the water-mediated scission of the Si–O bond in the silicon model cluster SiH(SiH<sub>3</sub>)<sub>2</sub>–OH in the aqueous phase (pure water, 3 explicit water molecules added, via the associative pathway) was studied in ωB97M-V/SMD//B3LYP-D4 (remark: this method missed its lab check; in ωB97M-V/SMD it lies below a neighboring minimum, so is no barrier from that side), where its G<sub>rel</sub> of the 1st TS (Si–O formation with 2-fold H transfer, 25 °C, separated reactants as reference) equals 90.8 kJ mol⁻¹ and its relative free energy of the second transition structure (H transfer) at 25 °C, with the sum of the isolated reactants set to zero equals 90.2 kJ mol⁻¹.

the rupture of the Si–N linkage upon OH⁻ attack on SiF<sub>3</sub>–N(SiH<sub>3</sub>)<sub>2</sub> (a molecular model of silicon nitride) in aqueous media (no explicit water beyond the model, etchant concentration 1 mol·L⁻¹, associative mechanism) was studied in ωB97M-V/C-PCM//B3LYP-D4 (remark: this method missed its lab check; no saddle was found, so a constrained structure stands in for it; with so few waters the separated reactants lie too high, so the etchant seems too reactive), where its relative Gibbs energy of TS1 (Si-O formation, 25 °C, separated reactants taken as zero) equals 23.4 kJ mol⁻¹.

the aqueous oxidation of the Ge-Si bond of Ge(GeH3)(SiH3)(OH)-SiH3 (a cluster model of SiGe) by peracetic acid (3 further explicit waters, etchant at 1 mol/L, multistep oxidation) was studied in ωB97M-V/C-PCM//B3LYP-D4 (remark: this method missed its lab check; the vibrations don't confirm a saddle), where its relative Gibbs energy of TS1 (Si-O formation, 25 °C, separated reactants taken as zero) equals 81.4 kJ mol⁻¹.

HF<sub>2</sub>⁻ cleavage of Si-C in SiF<sub>3</sub>-CH<sub>2</sub>OH(aq), a cluster model of a low-κ film as made or after plasma (associative attack at 1 molar etchant, with 3 more water molecules included explicitly) was studied in LC-ωPBE-D3(BJ)/SMD//B3LYP-D4 (remark: this method missed its lab check; no saddle was found, so a constrained structure stands in for it; in ωB97M-V/SMD it lies below a neighboring minimum, so is no barrier from that side), where its relative Gibbs energy of TS1 (Si-F formation, 25 °C, separated reactants taken as zero) equals 25.5 kJ mol⁻¹.

Within ωB97M-V/C-PCM//B3LYP-D4, the Si-O hydrolysis step in acidic wet etching of SiGe (modeled by the SiH<sub>2</sub>(GeH<sub>3</sub>)-OH cluster) with aqueous H<sub>3</sub>O⁺ (associative attack at 1 molar etchant, with 3 more water molecules included explicitly) (remark: this method missed its lab check; in ωB97M-V/SMD it lies below a neighboring minimum, so is no barrier from that side; probably too high, as the hydronium must stay beside the bond) is found to have a G<sub>rel</sub> of the Si–O bond-forming, H-transfer transition state TS1 (25 °C, zero at separated reactants) of 44.4 kJ mol⁻¹ and a Gibbs free energy ΔG at 25 °C of the second transition state, in which the Si–O bond breaks and H is transferred, referenced to infinitely separated reactants of 46.8 kJ mol⁻¹.

Within ωB97M-V/SMD//B3LYP-D4, the aqueous cleavage of the Si-Si bond of Si(SiH3)(OH)2-SiH3 (a cluster model of silicon) by HF2⁻ (1 further explicit water, etchant at 1 mol/L, associative path) (remark: this method missed its lab check; the vibrations don't confirm a saddle; with so few waters the separated reactants lie too high, so the etchant seems too reactive) is found to have a relative Gibbs energy of TS1 (Si-F formation, 25 °C, separated reactants taken as zero) of 40.3 kJ mol⁻¹.

water attack on the SiN_x model cluster SiF<sub>3</sub>-N(SiH<sub>3</sub>)<sub>2</sub> in the aqueous phase with rupture of the Si–N bond (pure water, 4 explicit water molecules added, via the associative pathway) was studied in ωB97M-V/SMD//B3LYP-D4 (remark: this method missed its lab check; no saddle was found, so a constrained structure stands in for it), where its relative Gibbs energy of TS1 (Si-O formation, 25 °C, separated reactants taken as zero) equals 31.3 kJ mol⁻¹.

Within r²SCAN-D4/SMD//B3LYP-D4, F⁻-assisted aqueous-phase H<sub>2</sub>O<sub>2</sub> oxidation of Si-H in SiF<sub>3</sub>-H (microsolvated by 3 additional waters, 1 M etchant with its components preassociated, oxidation via a stepwise route) (remark: this method missed its lab check; no saddle was found, so a constrained structure stands in for it) is found to have a relative Gibbs energy of TS1 (Si-O formation, 25 °C, separated reactants taken as zero) of 19.2 kJ mol⁻¹.

Within PBE0-D3(BJ)/SMD//B3LYP-D4, the aqueous-phase reaction of F⁻ with Si(SiH<sub>3</sub>)F<sub>2</sub>-SiH<sub>3</sub> (Si cluster model) that breaks the Si-Si bond (associative attack at 1 molar etchant, with 4 more water molecules included explicitly) (remark: this method missed its lab check; no saddle was found, so a constrained structure stands in for it) is found to have a relative Gibbs energy of TS1 (Si-F formation, 25 °C, separated reactants taken as zero) of 34.7 kJ mol⁻¹ and a ΔG(TS2, Si–Si cleavage) vs. separated reactants at 25 °C of 56.5 kJ mol⁻¹.

Within ωB97M-V/C-PCM//B3LYP-D4, the wet hydrolysis step breaking the Si–C bond of Si(OH)<sub>3</sub>–CH<sub>2</sub>F, a low-k film cluster model with or without prior plasma exposure (pure water, 3 explicit water molecules added, via the associative pathway) (remark: this method missed its lab check; in ωB97M-V/SMD it lies below a neighboring minimum, so is no barrier from that side) is found to have a G<sub>rel</sub> of the 1st TS (Si–O formation with 2-fold H transfer, 25 °C, separated reactants as reference) of 92.0 kJ mol⁻¹.

Within r²SCAN-D4/SMD//B3LYP-D4, the aqueous oxidation of the Si-H bond of Si(GeH3)(SiH3)2-H (a cluster model of SiGe) by H2O2 (3 further explicit waters, etchant at 1 mol/L, multistep oxidation) (remark: this method missed its lab check; in ωB97M-V/SMD it lies below a neighboring minimum, so is no barrier from that side) is found to have a G<sub>rel</sub> of the 1st TS (Si–O formation with 2-fold H transfer, 25 °C, separated reactants as reference) of 85.7 kJ mol⁻¹.

Within ωB97M-V/C-PCM//B3LYP-D4, Si-O bond breaking by H<sub>3</sub>PO<sub>4</sub>(aq) in SiO<sub>2</sub> modeled as a Si(OH)<sub>3</sub>-OSiH<sub>3</sub> cluster (associative attack at 1 molar etchant, with 2 more water molecules included explicitly) (remark: this method missed its lab check; a structure keeps a stray imaginary mode) is found to have a relative Gibbs energy of TS1 (Si-O formation, 25 °C, separated reactants taken as zero) of 33.6 kJ mol⁻¹ and a ΔG(IM2) relative to isolated reactants (adduct, T = 25 °C) of 57.2 kJ mol⁻¹.

Within ωB97M-V/C-PCM//B3LYP-D4, the aqueous oxidation of the Si-Si bond of Si(OH)-Si at a corner of a ten-atom cage cut from silicon and capped with H, as on a (111) face (a cluster model of silicon) by H2O2 with F⁻ (microsolvated by 3 additional waters, 1 M etchant with its components preassociated, oxidation via a stepwise route) (remark: this method missed its lab check; in ωB97M-V/SMD it lies below a neighboring minimum, so is no barrier from that side) is found to have a G<sub>rel</sub> of the Si–O bond-forming, H-transfer transition state TS1 (25 °C, zero at separated reactants) of 47.0 kJ mol⁻¹.

the splitting of the silicon–hydrogen bond of SiH(SiH<sub>3</sub>)<sub>2</sub>–H (a cluster mimicking silicon) by the F⁻ anion in water (no explicit water beyond the model, etchant concentration 1 mol·L⁻¹, associative mechanism) was studied in DLPNO-CCSD(T)/CBS//B3LYP-D4 plus ωB97M-V/SMD solvation (remark: this method missed its lab check; no saddle was found, so a constrained structure stands in for it; with so few waters the separated reactants lie too high, so the etchant seems too reactive), where its relative Gibbs energy of TS1 (Si-F formation, 25 °C, separated reactants taken as zero) equals 6.9 kJ mol⁻¹.

Si–Si bond rupture on H₂O attack in aqueous medium (silicon represented by the cluster Si(SiH<sub>3</sub>)(OH)<sub>2</sub>–SiH<sub>3</sub>) (pure water, 6 explicit water molecules added, via the associative pathway) was studied in PBE0-D3(BJ)/SMD//B3LYP-D4 (remark: this method missed its lab check; in ωB97M-V/SMD it lies below a neighboring minimum, so is no barrier from that side), where its G<sub>rel</sub> of the Si–O bond-forming, H-transfer transition state TS1 (25 °C, zero at separated reactants) equals 62.9 kJ mol⁻¹.

the aqueous cleavage of the Ga-O bond of [Ga(OH)3-OSi(OH)3]⁻ (a cluster model of a silicate of Ga) by H2O2 (keeping its O-O bond) (3 further explicit waters, etchant at 1 mol/L, a path on which the metal first binds the new group) was studied in LC-ωPBE-D3(BJ)/SMD//B3LYP-D4 (remark: this method missed its lab check; includes the metal's uptake of water; the metal may hold too few waters; forms with a further bridge, which can be much lower, were left out), where its G<sub>rel</sub> of the Ga–O bond-forming, H-transfer transition state TS1 (25 °C, zero at separated reactants) equals 48.4 kJ mol⁻¹.